DFT results

[r2SCAN meta-GGA] W₃Nb [Fm-3m]: bulk modulus = 284 GPa
[r²SCAN+U] Fe₂Si₂O₇ [P2₁/c]: calculated least direct gap = 3.10 eV
[r²SCAN+rVV10] Ti₂SbSe₂ [R-3m]: quadrupole coupling size (Sb) = 195 MHz, highest NQR line (Sb) = 58.5 MHz, field gradient Vzz (Se) = -0.05 ×10²¹ V/m², field gradient's asymmetry (Se) = 0.00
[HSE06 hybrid DFT] TaPbNaO₅ [C2/c]: calculated least direct gap = 2.61 eV, calculated band gap with spin-orbit coupling = 2.64 eV, calculated least direct gap with spin-orbit coupling = 2.64 eV
[r²SCAN+U] Mo₂Er₅O₁₂ [C2]: mean electron mass = 3.00 m_e
[r2SCAN meta-GGA] Ni₅Ta₃Sb₅ [C2]: mean electron mass = 0.80 m_e
[r2SCAN meta-GGA] Zn₃AuNi₂ZrHf₂ [Amm2]: resistivity times mean free path along worst axis = 32.4 ×10⁻¹⁶ Ω m²
[r2SCAN meta-GGA] Pt₄RhTi [C2/m]: energy of formation = -0.60 eV/atom